{"formula": "B3Ca4MgN6", "sg": "Im-3m, no. 229", "xc": "r2SCAN meta-GGA", "volume [Å³ per atom]": 12.8}
{"formula": "Lu2ReC2", "sg": "Pnma", "xc": "r2SCAN meta-GGA", "volume [Å³ per atom]": 15.4}
{"formula": "Hf3Cu", "sg": "Pm-3n", "xc": "r2SCAN meta-GGA", "volume [Å³ per atom]": 19.3}
{"formula": "Mg3Pt4Si2", "sg": "C2/m, no. 12", "xc": "r2SCAN meta-GGA", "volume [Å³ per atom]": 16.1}
{"formula": "O4Pu4Sn3", "sg": "I4/mmm, no. 139", "xc": "r2SCAN meta-GGA", "volume [Å³ per atom]": 20.8}
{"formula": "AlCa6Si2", "sg": "Immm, no. 71", "xc": "r2SCAN meta-GGA", "volume [Å³ per atom]": 29.4}
{"formula": "Ni8Al2As", "sg": "Immm", "xc": "r2SCAN meta-GGA", "volume [Å³ per atom]": 11.6}
{"formula": "Al4CuPd2", "sg": "P4/mmm, no. 123", "xc": "r2SCAN meta-GGA", "volume [Å³ per atom]": 15.1}